Computed values

SOGGA gives a neutral platinum-on-tin antisite in PtSe$_{6}$Sn$_{2}$ (P$\bar{3}$1m, #162) (supercell size: 27 atoms) a theoretical largest E$_{g}$ near the Fermi energy of 0.778 eV and a theoretical energy gap between occupied and unoccupied states of 0.778 eV. DD-r2SCANH gives CdCl$_{6}$Cs$_{2}$Sr (Fm$\bar{3}$m, #225) a theoretical largest E$_{g}$ near the Fermi energy of 7.718 eV and a theoretical energy gap between occupied and unoccupied states of 7.718 eV. DD-r2SCANH gives an antimony dopant on a selenium site (site 1 of 2) in BeCdSe$_{2}$ (Pna2$_{1}$, #33) (substitution level 1/16) a theoretical largest E$_{g}$ near the Fermi energy of 1.425 eV, a theoretical energy gap between occupied and unoccupied states of 1.133 eV, a net spin magnetization integrated over the cell of 1 Bohr magnetons and a maximum spin magnetic moment on a single atom of 0.231 Bohr magnetons. HSE predicts that a gallium dopant on a tin site (site 2 of 2) in Si$_{5}$Sn$_{3}$ (P$\bar{4}$m2, #115) (substitution level 1/12) has a theoretical largest E$_{g}$ near the Fermi energy of 0.610 eV and a theoretical energy gap between occupied and unoccupied states of 0.000 eV.